{"compound": "Cs2TlCl5", "space_group": "I4mm", "system": "(100) surface, 7.7 Å film", "method": "HISS+SOC", "E_vac − E_VBM [eV]": 8.4}
{"compound": "ordered Sn0.5Ge0.25Si0.25", "space_group": "#6", "system": "(010)-oriented surface, hydrogen-terminated film, 14.8 Å thick", "method": "HSE06", "E_vac − E_VBM [eV]": 4.7}
{"compound": "Se10Sn4Ti", "system": "freestanding sheet", "method": "r2SCAN+rVV10", "E_vac − E_VBM [eV]": 6.1}
{"compound": "Cl2Ni", "space_group": "#186", "system": "freestanding sheet, thickness 1 layer", "method": "r2SCAN+rVV10+SOC", "E_vac − E_VBM [eV]": 7.3}